Computed values

| formula | symmetry | functional | result |
|---|---|---|---|
| SnSb2Te4 | R-3m | TPSS | calculated HOMO-LUMO gap 0.119 eV |
| Na4MoWO8 | F-43m | LAK | volume per atom 13.2 Å³ per atom |